Computed values

1. Al3CoTa2 (space group P6_3/mmc): r²SCAN E_f -0.44 eV/atom